Computed values

HSE06 predicts that the point defect Ta_{Nb} in monoclinic strontium niobium nitride (Sr2NbN3) (space group C2/c, No. 15) (1 of 4 replaced) has an a of 6.019 Å, a b-axis lattice constant of 11.23 Å, a c-axis length of 12.56 Å, a mean distance between the dopant and its 4 nearest neighbours of 1.940 Å and a relative variation of the volume per atom of 0.215 %.
HSE06 predicts that the point defect V_{F}⁰ in trigonal sodium strontium gallium fluoride (NaSrGaF6) (space group P312, No. 149) (supercell size: 27 atoms) has a theoretical widest gap in the density of states around EF of 5.041 eV, a theoretical electronic gap between occupied and empty levels of 1.688 eV, a net μ_spin per cell of 1 μ_B and a largest single-site spin moment (m_max) of 0.149 μ_B.
LC-ωPBE gives the point defect V_{O}⁰ (site 2 of 4) in monoclinic O8SiTi3 (space group P2/m, No. 10) (supercell size: 48 atoms) (remark: doubtful) a theoretical widest gap in the density of states around EF of 6.056 eV.
GGA-PBEsol gives the point defect Pd_{Mn} in L12 MnNi3 (space group Pm-3m, No. 221) (1 of 8 replaced) an a of 3.515 Å, a mean distance between the dopant and its 12 nearest neighbours of 2.518 Å and a relative variation of the volume per atom of 0.923 %.
MGGAC gives trigonal CdS2Te2Zn3 (11-20) (space group P3m1, No. 156) (8.3 Å thick film) an EA of 3.44 eV.
EV93 gives monoclinic magnesium cadmium zinc sulfide (Mg2Cd5ZnS8) (space group Cm, No. 8) a theoretical widest gap in the density of states around EF of 2.412 eV and a theoretical electronic gap between occupied and empty levels of 2.412 eV.
r²SCAN+rVV10 predicts that the (001) surface of monoclinic lithium manganese fluoride (LiMnF4) (space group P2_1/c, No. 14) (13.1 Å thick film) (remark: doubtful: it includes the strain energy of another functional's geometry) has a γ_surf of 0.52 J/m2.
r²SCAN+rVV10 gives Cd substituting for Al (site 5 of 5) in CoNiCu3Al5 (space group P4mm) (1 in 20) a density of states within about 0.4 eV of the Fermi energy of 0.220 states/eV per atom, a spin polarization near EF of 6.08 %, a net μ_spin per cell of 2.612 μ_B and a largest single-site spin moment (m_max) of 0.856 μ_B.
r²SCAN gives a nanosheet of monoclinic molybdenum rhenium sulfide (Mo3Re2S10) (space group Cm, No. 8) (N = 2 layers) an ionization potential of 4.52 eV.
r²SCAN+rVV10 predicts that monoclinic AsRuSe (100) (space group P2_1, No. 4) (11.2 Å thick film) has an EA of 5.04 eV.
evGW0@r²SCAN gives rhombohedral strontium iodide (SrI2) (space group R-3m, No. 166) a theoretical min. direct gap of 6.218 eV.
GGA-PBEsol gives monoclinic barium bismuth sulfide (Ba4Bi2S) (space group C2/m, No. 12) a V/N of 39.1 Å³ per atom.
r²SCAN gives the point defect Ag_{Al} in cubic MnAl intermetallic (space group Pm-3m, No. 221) (1 of 16 replaced) a density of states within about 0.4 eV of the Fermi energy of 0.508 states/eV per atom, a spin polarization near EF of -37.79 %, a net μ_spin per cell of 53.26 μ_B and a largest single-site spin moment (m_max) of 3.505 μ_B.
HSE06 predicts that the (10-11) surface of Li2ZrF6 (space group P-31m) (6.3 Å film) has an average distance from each atom to its closest neighbor of 1.894 Å, a slab thickness between the outermost nuclei of 7.002 Å and a minimum nearest-neighbour distance of 1.840 Å.
r²SCAN predicts that tetragonal ordered Hf0.8Ti0.2N (110) (space group I4/m, No. 87) (19.9 Å thick film) has a density of states within about 0.2 eV of the Fermi energy of 0.406 states/eV per atom.
r²SCAN+SOC gives the point defect Cd_{Sn} in tetragonal Zr4NiSn intermetallic (space group P4/mcc, No. 124) (1 of 4 replaced) a substitutional energy of 1.30 eV.
rev-vdW-DF2 predicts that the point defect In_{Pd} in rhombohedral BaPdNiGa intermetallic (space group R3m, No. 160) (1 of 8 replaced) has a density of states within about 0.4 eV of the Fermi energy of 0.600 states/eV per atom.
HLE16 gives SrPb2F6 (space group Immm) (remark: doubtful) a mh* (harmonic average over directions) of 4.582 m0.
GGA-PBEsol gives tetragonal NiZnGa intermetallic (space group P4_2/mmc, No. 131) a density of states within about 0.4 eV of the Fermi energy of 0.371 states/eV per atom.
r²SCAN gives the (100) surface of tetragonal CaScPt2Al intermetallic (space group I-4m2, No. 119) (10.4 Å thick film) a γ_surf of 1.19 J/m2.
EAM (force field) predicts that the (100) surface of Co2Pd2Ni5 (space group C2/m) (5.1 Å film) has a γ_surf of 2.13 J/m2.
r²SCAN+SOC predicts that monoclinic BrTe2ThTl (100) (space group P2_1/m, No. 11) (9.1 Å thick film) has a γ_surf of 0.07 J/m2.
MS-PBEl gives orthorhombic Ti2NbAl3 intermetallic (space group Cmmm, No. 65) a density of states within about 0.2 eV of the Fermi energy of 0.633 states/eV per atom.
EV93 predicts that the point defect Mn_{Zr} in cubic zirconium cobalt germanide (Zr4Co7Ge6) (space group Im-3m, No. 229) (25% Mn substitution) has a spin polarization near EF of 3.94 % and a largest single-site spin moment (m_max) of 3.616 μ_B.
r²SCAN gives the (010) surface of orthorhombic CaAu2Zn5 intermetallic (space group Immm, No. 71) (11.1 Å thick film) an average distance from each atom to its closest neighbor of 2.641 Å, a slab thickness between the outermost nuclei of 10.08 Å and a minimum nearest-neighbour distance of 2.526 Å.
r²SCAN gives MgHgTe2 (space group P-4m2) an a of 4.632 Å and a c-axis length of 6.454 Å.
HSE06 gives tetragonal Sc2AgAl2 intermetallic (space group P4/mbm, No. 127) a density of states within about 0.4 eV of the Fermi energy of 0.537 states/eV per atom.
rev-vdW-DF2 gives the (11-20) surface of rhombohedral BaPtAl2 intermetallic (space group R3m, No. 160) (10.9 Å thick film) (remark: doubtful) a density of states within about 0.2 eV of the Fermi energy of 0.584 states/eV per atom.
r²SCAN gives the (110) surface of PtSe (space group P42/m) (11.9 Å film) a γ_surf of 1.24 J/m2.
GGA-PBEsol gives the (100) surface of tetragonal chromium arsenide (Cr2As) (space group P4/nmm, No. 129) (8.7 Å thick film) (remark: doubtful) a vacuum work function of 4.27 eV.
r²SCAN+SOC gives the (11-20) surface of Mg2Zn3S3Te2 (space group R3m) (8.2 Å film) (remark: doubtful: it includes the strain energy of another functional's geometry) a γ_surf of 0.37 J/m2.
r²SCAN+rVV10 gives a nanosheet of monoclinic S5Se5Sn4Ti (space group Cm, No. 8) (N = 2 layers) a theoretical min. direct gap of 0.800 eV.